Simulation summary

gas-phase dissociative ionization e⁻ + Al(acac) → Al⁺ + acac + 2 e⁻, acac: acetylacetonato | B2GP-PLYP-D3(BJ)//ωB97X-D3(BJ) (remark: not checked against measurements) | thermodynamic threshold energy at 0 K: 11.13 eV
the reaction MoCp2* + O* → Mo(cyclo[CCHCHCHCH])(Cp)* + OH* on Mo(321) | r2SCAN+rVV10//rev-vdW-DF2 (remark: this method puts whole depositions too far uphill) | reaction energy with each species adsorbed separately: 0.29 eV